First-principles data

| Compound | Theory | Remark | Result |
|---|---|---|---|
| melt-quenched amorphous W<sub>0.5</sub>Ni<sub>0.35</sub>P<sub>0.15</sub> | r²SCAN | a learned potential made the glass | dens. 14.37 g/cc; mean number of nearest neighbours 12.0; average bond length 2.666 Å; ΔE<sub>f</sub> 0.0331 eV atom⁻¹ |
| melt-quenched amorphous Fe<sub>0.69</sub>P<sub>0.16</sub>Co<sub>0.15</sub> | r²SCAN | a learned potential made the glass | dens. 7.373 g/cc; mean number of nearest neighbours 12.4; average bond length 2.562 Å; ΔE<sub>f</sub> -0.0812 eV atom⁻¹ |
| amorphous Si53Al19Y18Zr10 oxide | r²SCAN+rVV10 | a learned potential made the glass | dens. 3.294 g/cc; Young's modulus 88.1 GPa; mean coordination of the cations 4.71; average bond length 1.885 Å; ΔE<sub>f</sub> -3.22 eV atom⁻¹ |
| amorphous Sb30Ga10Se50Te10 | r²SCAN+rVV10 | a learned potential made the glass | dens. 5.197 g/cc; Young's modulus 20.0 GPa; mean number of nearest neighbours 2.74; average bond length 2.618 Å; ΔE<sub>f</sub> -0.261 eV atom⁻¹ |
| melt-quenched amorphous Fe<sub>0.82</sub>B<sub>0.06</sub>Co<sub>0.06</sub>Zr<sub>0.06</sub> | r²SCAN | a learned potential made the glass | dens. 7.523 g/cc; mean number of nearest neighbours 12.4; average bond length 2.593 Å; ΔE<sub>f</sub> 0.0798 eV atom⁻¹ |
| melt-quenched amorphous Co<sub>0.44</sub>Fe<sub>0.38</sub>Ta<sub>0.11</sub>Zr<sub>0.07</sub> | r²SCAN | a learned potential made the glass | dens. 9.490 g/cc; mean number of nearest neighbours 12.6; average bond length 2.638 Å; ΔE<sub>f</sub> 0.0363 eV atom⁻¹ |
| amorphous Si63B23Al14 oxide | r²SCAN+rVV10 | a learned potential made the glass | dens. 2.244 g/cc; Young's modulus 59.4 GPa; mean coordination of the cations 3.76; average bond length 1.589 Å; ΔE<sub>f</sub> -2.89 eV atom⁻¹ |
| glassy Si<sub>0.58</sub>B<sub>0.3</sub>Ba<sub>0.12</sub>O<sub>1.73</sub> | r²SCAN+rVV10 | a learned potential made the glass | dens. 2.710 g/cc; Young's modulus 50.8 GPa; mean coordination of the cations 4.15; average bond length 1.838 Å; ΔE<sub>f</sub> -2.90 eV atom⁻¹ |
| glassy arsenic-tellurium-selenium (20 at.% As, 20 at.% Te and 60 at.% Se) | r²SCAN+rVV10 | a learned potential made the glass | dens. 4.729 g/cc; Young's modulus 15.7 GPa; mean number of nearest neighbours 2.25; average bond length 2.489 Å; ΔE<sub>f</sub> 0.0325 eV atom⁻¹ |
| amorphous Fe49Co27Ta18B6 | r²SCAN | a learned potential made the glass | dens. 10.28 g/cc; mean number of nearest neighbours 12.5; average bond length 2.607 Å; ΔE<sub>f</sub> 0.0724 eV atom⁻¹ |
| glassy B<sub>0.39</sub>Y<sub>0.3</sub>Si<sub>0.26</sub>P<sub>0.05</sub>O<sub>1.68</sub> | r²SCAN+rVV10 | a learned potential made the glass | dens. 3.396 g/cc; Young's modulus 80.1 GPa; mean coordination of the cations 4.56; average bond length 1.885 Å; ΔE<sub>f</sub> -3.07 eV atom⁻¹ |
| glassy Te<sub>0.33</sub>Se<sub>0.27</sub>Ge<sub>0.25</sub>In<sub>0.15</sub> | r²SCAN+rVV10 | a learned potential made the glass | dens. 5.317 g/cc; Young's modulus 26.1 GPa; mean number of nearest neighbours 3.04; average bond length 2.654 Å; ΔE<sub>f</sub> -0.198 eV atom⁻¹ |